DFT results

DFT-PBEsol run on Rb8SiGeO8 [P1] finished: energy of mixing from Rb4SiO4 and Rb4GeO4 in the P-1 structure = 0.796 meV/atom